DFT results

* hexagonal Au2Ga2Sb(0001) surface in #194, thickness t = 6.4 Å: LDA work function 4.55 eV
* tetragonal Ti2TaMn(110) surface in #123, thickness t = 16.8 Å: r2SCAN work function 4.51 eV
* TaNbCrFe in P4mm, (110) surface, 4.3 Å film: HISS work function 4.57 eV
* orthorhombic Zr2Ru3PdSi3(110) surface in #38, thickness t = 7.1 Å: HSE12 work function 4.03 eV